Simulation summary

Formula	Case	Functional	Remark	Result
cluster of 6 Sb atoms on α-cristobalite SiO$_2$(101) terminated by 2.4 OSi(CH3)3 and 2.4 OH groups per square nanometer	lowest-energy structure found, unreacted with the surface	HSE06+D3(BJ)//r2SCAN+rVV10	the same calculation in r2SCAN+rVV10 missed its lab check; may include a change of the surface itself	average energy per atom needed to remove all atoms of the cluster from the surface to vacuum as free atoms 2.44 eV; ΔE of fission into supported clusters of size 4 and 2 1.45 eV
Re_6 on single-layer WS$_2$	lowest-energy structure found, unreacted with the surface	HSE06+D3(BJ)//r2SCAN+rVV10	the same calculation in r2SCAN+rVV10 missed its lab check	average energy per atom needed to remove all atoms of the cluster from the surface to vacuum as free atoms 4.23 eV
a 3-atom Nb cluster on graphene	lowest form found, unreacted with the surface	DFT (PBEsol)	the same calculation in r2SCAN+rVV10 missed its lab check; the program warned about an electronic state	average energy per atom needed to remove all atoms of the cluster from the surface to vacuum as free atoms 4.48 eV
Re_4 on Si(111) terminated with 1 ML CH$_3$, counted as one CH$_3$ per top Si atom	lowest-energy structure found, unreacted with the surface	HSE06+D3(BJ)//r2SCAN+rVV10	the same calculation in r2SCAN+rVV10 missed its lab check; may include a change of the surface itself	average energy per atom needed to remove all atoms of the cluster from the surface to vacuum as free atoms 2.69 eV